Simulation summary

Formula	System	Method	Remark	Result
an O vacancy near the interface of amorphous Al2O3 on monolayer MoS2	1.5 Å into the amorphous Al2O3 from interface 1	TASK	one site in one model; one charge is only metastable; includes a wider rearrangement of the stack; a lower structure may be missing; the same calculation in HSE06 missed its lab check	E(+2/+1) − E$_{v}$, 1L-MoS$_{2}$ 4.24 eV; E(+2/0) − E$_{v}$, 1L-MoS$_{2}$ 3.15 eV
N-decorated V_O near the interface between amorphous SiO$_{2}$ and monolayer MoS$_{2}$	1.8 Å into the amorphous SiO2 from interface 1	r2SCAN+rVV10	one site in one model; the same calculation in HSE06 missed its lab check	E(0/-1) − E$_{v}$, 1L-MoS$_{2}$ 0.77 eV